DFT results

At the DFT-r2SCAN level, a Zn atom (bonded to 4 O; 2.92 Å from the defect) at an O vacancy (charge +2; the missing O was bonded to 1 In and 2 Ga; nearest metals Ga at 2.4 Å, In at 2.5 Å, Ga at 2.5 Å, Zn at 2.9 Å and Zn at 3.3 Å) in amorphous indium gallium zinc oxide with an atomic ratio of In:Ga:Zn = 1:3:2 (remark: such values missed their lab check; a learned potential made the glass) shows a nuclear quadrupole coupling constant C_Q of ⁶⁷Zn of 10.2 MHz and an EFG asymmetry parameter η of 0.65. At the LAK on r²SCAN geometries level, a Zn atom (bonded to 4 O; 2.52 Å from the defect) at interstitial H (charge -1; as H on metal; nearest metals Zn at 1.6 Å, Zn at 1.7 Å, Zn at 2.4 Å, Zn at 2.5 Å and In at 3.1 Å) in amorphous In-Zn oxide (In:Zn = 1:5) (remark: such values missed their lab check; a learned potential made the glass; usually not the lowest form at this charge) shows a nuclear quadrupole coupling constant C_Q of ⁶⁷Zn of 25.9 MHz. According to DFT-r2SCAN, a Zn atom (bonded to 3 O; to 4 O without the defect; 2.53 Å from the defect) at an O vacancy (charge 0; the missing O was bonded to 2 Ga and 1 Zn; nearest metals Ga at 1.5 Å, Ga at 1.7 Å, Zn at 2.5 Å, Ga at 3.5 Å and Ga at 3.8 Å) in amorphous Ga-Zn-O with Ga:Zn = 1:1 (remark: such values missed their lab check; a learned potential made the glass) has a nuclear quadrupole coupling constant C_Q of ⁶⁷Zn of 45.1 MHz and an EFG asymmetry parameter η of 0.28. According to LAK on r²SCAN geometries, a Zn atom (bonded to 4 O at 1.93 to 2.05 Å) in amorphous In-Zn-O with In:Zn = 1:1 (defect-free, quenched sample 6) (remark: such values missed their lab check; a learned potential made the glass) has a nuclear quadrupole coupling constant C_Q of ⁶⁷Zn of 18.0 MHz.